Computed values

According to ωB97X-D3(BJ), the association complex formed by TaH$_{2}$Br$_{3}$ and BH$_{3}$ in the gas phase before they exchange ligands to yield TaH$_{3}$Br$_{2}$ and BH$_{2}$Br (S = 0) has an order of the additional hydrogen-boron bond between the two reacting species from Mayer analysis of 0.63 and a Hirshfeld fragment charge (first reactant) of 0.03 e.